In-Zn-O in the amorphous phase (In:Zn at. ratio 1:2), O atom (bonded to 1 In and 3 Zn; 2.72 Å from the defect) at an O vacancy holding one H (charge -1; as H on metal; the missing O was bonded to 4 In; nearest metals In at 1.9 Å, In at 2.2 Å, In at 2.3 Å, In at 2.7 Å and Zn at 2.9 Å)
functional: r2SCAN
remark: not checked against measurements; a learned potential made the glass; it may ionize in a larger cell; metals trap two of the electrons, and in HSE06 such forms are almost never as stable as charge +1; without the cell's charged background, about 0.2 eV higher per unit of positive charge; with the core hole its sign may differ
ΔE_B(O 1s, initial state) with respect to the pristine-film O average: -0.50 eV
initial-state contribution to the O 1s binding energy shift, referenced to the same atom with no defect present: -0.17 eV